DFT results

Calculations on tetragonal Al1 Cu1 Ni2 (I4/mmm) (+1% biaxial strain in the (001) plane) with LDA yield a volume of 11 Å³ per atom.